Q: What does HSE06-D3(BJ)//r2SCAN+rVV10 with a ωB97M-V cluster correction give for the etch step (*O)2SiF2 + FNO(g) → (*O)SiF3 + *ONO (FNO breaking the Si-O back bond) on a-SiO₂ surface at a coverage of 4.1 F nm⁻² (fourfold-coordinated Si, initially 1.56/1.58 Å from its F neighbors and 1.60/1.61 Å from its O neighbors, 1.61 Å bond dissociates, 1.45 nm² simulation cell) (remark: not checked against measurements; one patch of a glass that a learned potential made; one site of one small amorphous model; the surface is metastable, as it has a lower form)?
A: The reactant adsorption energy (negative if bound) is -0.26 eV and the ΔE (separated reactants → product) is -0.06 eV.

Task: estimate the r2SCAN+rVV10 result for the etch step (*Si)SiF3 + H(g) → *Si• + SiHF3(g) (H• breaking the last Si-Si back bond; once the site has reacted with 2 F2) on Si(111), with one F on each top Si atom (1.15 nm² cell) (remark: not checked against measurements; an adsorbed atom starts beneath the surface).
Answer: adsorption energy before reaction (negative if bound) -0.04 eV, reaction energy at infinite separation of both reactants and products -2.03 eV, reaction energy with products still adsorbed, relative to the separated reactants -2.40 eV and E_des of the gaseous product 0.37 eV